At the r2SCAN+U level, MgW2O6 (space group Pbcn) shows a volume of 11.2 Å³/atom.
According to DFT (r2SCAN), Ba4 Cu1 O4 (space group R-3m) has a volume of 24.5 Å³/atom.
According to DFT (r2SCAN), Mg1 N1 Sc1 (space group R-3m) has a volume of 14.3 Å³/atom.
According to DFT (r2SCAN), Ba1 Mn1 S5 Sc2 (space group Pmc2_1) has a volume of 22.6 Å³/atom.
According to DFT (r2SCAN), TcAl2 (space group I4/mmm) has a volume of 14.3 Å³/atom.
According to DFT (r2SCAN), Ge1 In1 O6 Ru1 (space group P-31c) has a volume of 11.1 Å³/atom.
According to DFT (r2SCAN), As1 F6 Li1 (space group R-3) has a volume of 11.5 Å³/atom.
At the r2SCAN+rVV10 level, Bi1 F1 Sn2 (space group P-62c) shows a volume of 29.5 Å³/atom.